formula	space group	system	theory	remark	result
Mo (molybdenum)	No. 229	shear plane (112), shear direction [-1-11], isotropic tension held at 2 GPa, remaining stresses relaxed, with the hydrostatically expanded crystal as the stress and strain reference	r2SCAN	not checked against measurements	ideal shear strength (first peak of the true stress) 16.2 GPa; engineering shear strain at the peak stress 17.5 %
Si (silicon)	No. 227	periodically ordered alloy containing 1 Al_Si per 16 Si lattice sites, F-43m Si<sub>15</sub>Al cell, zero net charge, (111)[11-2] shear deformation with all other strains free to relax	HSE06 on r2SCAN geometries	not checked against measurements; earlier instabilities weren't tested	ideal shear strength (estimated at r2SCAN's peak strain) 8.51 GPa
AlN (aluminum nitride)	No. 186	wurtzite, (11-22)[11-2-3] shear, all other stress components relaxed	r2SCAN	this method missed its lab check	ideal shear strength (first peak of the true stress) 13.8 GPa; ratio of the ideal strength to the shear modulus 0.098
CaF<sub>2</sub> (calcium fluoride)	No. 225	fluorite, sheared on the (001) plane in the [100] direction, all other stresses relaxed to zero	RPBE	the same calculation in r2SCAN missed its lab check; in r2SCAN an instability sets in before the peak	ideal shear strength (first peak of the true stress) 6.37 GPa